Computed values

Sc2AuAl (space group P4/mmm), on the lattice of Sc2AuIn by PBEsol → density of electronic states g(E) within roughly 0.2 eV on either side of the Fermi level 0.688 states/eV per atom, Fermi-surface average of vF 3.523 10⁵ m/s
FeCo9Ni2 (space group P3m1) by HSE03 → net spin moment 1.9 μB per atom